Q³ α-cristobalite SiO2(101) surface (4.9 SiOH nm⁻²), band of the Si-O stretch of OH bonded to Si (mixed with the motion of the slab's own bonds; 4 modes per cell) at the reacting site before the step Mg-O-H* + HfCl4 → Mg-O-HfCl3* + HCl (earlier: MgCp2 binds at O-H and loses Cp as CpH, then H2O replaces the grafted group's Cp with OH, releasing CpH), cell area 1.6 nm² by PBEsol (remark: not checked against measurements; other bonds also changed, which the equation doesn't show; rough, from few k-points) → IIR per cell (in-plane, x + y) 550 km/mol